Na2PbF6 (P-31m) was studied in r2SCAN+rVV10, averaged at 300 K, where its direction-averaged hole mass equals 15.74 m0. Within r2SCAN+rVV10, averaged at 300 K, LiGaGeO<sub>4</sub> (P4<sub>1</sub>22) is found to have a direction-averaged hole mass of 4.56 m0. Within r2SCAN+rVV10, averaged at 300 K, orthorhombic AsClF4 (Imm2) is found to have a direction-averaged hole mass of 26.15 m0. Within r2SCAN+rVV10, averaged at 300 K, Rb<sub>2</sub>SiCl<sub>6</sub> (Fm-3m) is found to have a direction-averaged hole mass of 2.12 m0. Within r2SCAN+rVV10, averaged at 300 K, NaAg<sub>2</sub>BiCl<sub>6</sub> (R-3) is found to have a direction-averaged hole mass of 4.78 m0. Within r2SCAN, averaged at 300 K, MgWO4 (F-43m) is found to have a direction-averaged hole mass of 3.83 m0. Pb<sub>2</sub>AlSbO<sub>6</sub> (Fm-3m) was studied in r2SCAN+rVV10, averaged at 300 K, where its direction-averaged hole mass equals 0.70 m0. Within r2SCAN, averaged at 300 K, ScWReO<sub>8</sub> (P3m1) is found to have a direction-averaged hole mass of 7.20 m0. PbPo(BO<sub>3</sub>)<sub>2</sub> (R-3) was studied in r2SCAN+rVV10, averaged at 300 K, where its direction-averaged hole mass equals 0.84 m0. Rb<sub>2</sub>TiF<sub>6</sub> (rubidium hexafluorotitanate(IV)) (P-3m1) was studied in r2SCAN+rVV10, averaged at 300 K, where its direction-averaged hole mass equals 16.12 m0. LiTl<sub>2</sub>InCl<sub>6</sub> (Fm-3m) was studied in r2SCAN+rVV10, averaged at 300 K, where its direction-averaged hole mass equals 1.73 m0.